First-principles data

## Ti₂W₂C₃ [C2/m]
DFT-r2SCAN results
Fermi-level density of states: 0.32 per eV per atom

## Au₅Zn₄In [P4/mmm]
DFT-r2SCAN results
Fermi-level density of states: 0.23 per eV per atom

## Ba2CuGeSi2 [Fmmm]
DFT-r2SCAN results
Fermi-level density of states: 0.16 per eV per atom

## AgIrAsO6 [P-31c]
DFT-r2SCAN results
Fermi-level density of states: 0.33 per eV per atom